Calculated properties

BaRhIrSb2 (I-4m2) by r2SCAN+rVV10 → worst-axis resistivity scaling figure of merit ρ0 × λ 19.5 ×10⁻¹⁶ Ω m²